Calculated properties

CdSnZn2Te4 in I-4, No. 82, [001] axis strained by +1.5%, remaining dimensions unchanged by GGA-PBEsol => softest optical mode frequency at q = 0 (negative if unstable) 27.73 cm^-1
InAl2PAs2 in I-4m2, No. 119, uniaxial strain ∥ [110]: -1% by GGA-PBEsol => mean atomic volume 24 A^3/atom
Au2AgZn in P4/mmm, No. 123 by HISS => softest optical mode frequency at q = 0 (negative if unstable) 67.12 cm^-1
ordered Mg0.6Zn0.4Se in R-3m, No. 166 by GGA-PBEsol => mean atomic volume 19 A^3/atom
CsAuS2 in P4/mbm by r²SCAN => ΔHf -0.7 eV atom⁻¹
SrO2 in C2/c, No. 15, P = 5 GPa by LDA => calculated bandgap energy 2.7 eV
ordered CsCd0.5Hg0.5Sb in P-6m2, No. 187 by PET-MAD-S 1.6 (machine-learned potential) => softest optical mode frequency at q = 0 (negative if unstable) 29.27 cm^-1
ordered Cs0.5RbNa1.5Sb in R-3m, No. 166 by GGA-PBEsol (remark: without LO-TO splitting) => highest optical phonon frequency at Γ 249 cm^-1
SiS in Cmc2_1, No. 36, +1% (010) biaxial strain by HSE06+D3(BJ) => total energy per atom referenced to zero strain 1.812 meV per atom, mean biaxial stress (tension positive) 1.344 GPa
ordered Cd0.5Mg0.5O in P4/mmm, No. 123 by SevenNet-l3i5 (machine-learned potential) (remark: without LO-TO splitting) => highest optical phonon frequency at Γ 470 cm^-1
SnSi2O6 in C2 by r2SCAN+D3(BJ)-ATM => highest zone-center phonon frequency of the computed cell 1077 cm^-1, alloy formation enthalpy from the P3221 parent compounds SiO2 and SnO2 6.966 meV per atom
Sn2PbGeSe2Te2 in Pm, No. 6, -0.8% (001) biaxial strain by HSE => calculated bandgap energy 0.4 eV
NaBZrO4 in I-4, No. 82 by r²SCAN => mean atomic volume 14 A^3/atom
Ba2Zn3 in R-3m, No. 166 by LDA => mean atomic volume 30 A^3/atom
wolframite-type MgMoO4 in P2/c, -2.4% biaxial strain in the (001) plane by r²SCAN => total energy per atom referenced to zero strain 10.50 meV per atom, mean biaxial stress (tension positive) -6.708 GPa
BaCdAu2Ga in I-4m2 by GGA-PBEsol (remark: without LO-TO splitting) => highest optical phonon frequency at Γ 144 cm^-1
Ni2SiO4 in Fd-3m, No. 227, +3% (111) biaxial strain by HSE => softest optical mode frequency at q = 0 (negative if unstable) 151.9 cm^-1
sulvanite Cu3NbS4 in P-43m, No. 215 by vdW-DF => ΔHf -0.8 eV atom⁻¹
AsP in P-3m1, No. 164 by TM => near-Fermi-level density of states (DOS, window half-width ≈ 0.2 eV) 0.131 states/eV per atom
Ca2SiSe2S2 in Cc, No. 9 by GGA-PBEsol => static k value 13
ScTi5 in P-62m, No. 189 by r²SCAN => near-Fermi-level density of states (DOS, window half-width ≈ 0.4 eV) 1.058 states/eV per atom
TaReS2Se2 in P3m1, No. 156 by TASK => near-Fermi-level density of states (DOS, window half-width ≈ 0.2 eV) 0.627 states/eV per atom
Cs2PoBrCl5 in I4mm, No. 107 by GGA-PBEsol => calculated minimum vertical band gap 3.269 eV
CdHgSe2 in Cm, +1.5% biaxial strain in the (001) plane by r²SCAN (remark: without LO-TO splitting) => highest optical phonon frequency at Γ 177 cm^-1